Task: estimate the DFT-HSE06 result for CuCr4VOS7 in R3m.
Answer: theoretical E_g 1.3 eV

Q: What does DFT-HSE06 give for Cu₂O₄Y in No. 15?
A: The theoretical E_g is 2.1 eV.

Task: estimate the r²SCAN+rVV10 result for CoRu2S6 in P21/c.
Answer: theoretical E_g 0.0 eV

Q: What does DFT-HSE06 give for Cu3NiO6 in R3?
A: The theoretical E_g is 1.0 eV.

Q: What does DFT-HSE06 give for CdGaLiTe₃ in No. 20?
A: The theoretical E_g is 2.1 eV.

Task: estimate the DFT-HSE06 result for Cs₄Fe₃MnO₈ in No. 5.
Answer: theoretical E_g 2.9 eV

Q: What does DFT-HSE06 give for Na2SnTeO6 in P21/c?
A: The theoretical E_g is 3.0 eV.

Q: What does DFT-HSE06 give for Gd3In5O12 in P31m?
A: The theoretical E_g is 2.8 eV.

Task: estimate the DFT-HSE06 result for CuKMnS₂ in No. 119.
Answer: theoretical E_g 3.0 eV

Q: What does DFT-HSE06 give for AsCaCu in No. 187?
A: The theoretical E_g is 0.0 eV.

In experiments on Al2O3 (θ, C2/m), the band gap is 7.4 eV.
Task: estimate the r²SCAN+rVV10 result for θ-Al2O3 in C2/m (no spin).
Answer: theoretical E_g 5.5 eV

Q: What does DFT-r2SCAN give for Au₂Ca₅O₈ in No. 2 (NSP calculation)?
A: The theoretical E_g is 2.1 eV.

Q: What does DFT-r2SCAN give for KCaGd4YO5Cl6 in P3?
A: The theoretical E_g is 0.9 eV.

Task: estimate the DFT-r2SCAN result for KNaTiF6 in P63/mmc.
Answer: theoretical E_g 5.0 eV

Q: What does DFT-r2SCAN give for Al₅Fe₂Ge₃ in No. 51?
A: The theoretical E_g is 0.0 eV.

Q: What does DFT-HSE06 give for NaCaAs in F-43m?
A: The theoretical E_g is 2.3 eV.